DFT results

We ran RPA@r²SCAN on CuScSe$_{2}$ in P4/mmm (remark: doubtful: it includes the strain energy of another functional's geometry) and found that its heat of formation is -1.1 eV atom⁻¹.